{"formula": "Cs2PoI6", "sg": "Fm-3m", "case": "Ta substituting for Po, 1 in 4", "xc": "GGA-PBEsol", "substitution energy [eV]": -0.57}
{"formula": "TaRh", "sg": "Pmma", "case": "Zr substituting for Ta (site 1 of 2), 1 in 12", "xc": "SOGGA", "remark": "doubtful: it includes the strain energy of another functional's geometry", "substitution energy [eV]": -0.16}